First-principles data

MACE-MPA-0 (machine-learned potential) gives Ga_Ta in double perovskite Sr2AlTaO6 [Fm-3m] (substituted fraction x = 1/4) a substitution energy of 7.63 eV.